Calculated properties

Q: What does r²SCAN give for La3Mg3Ga8 (Immm)?
A: The bulk modulus K is 66 GPa.

Task: estimate the r²SCAN result for TaFe4Pd (F-43m).
Answer: bulk modulus K 198 GPa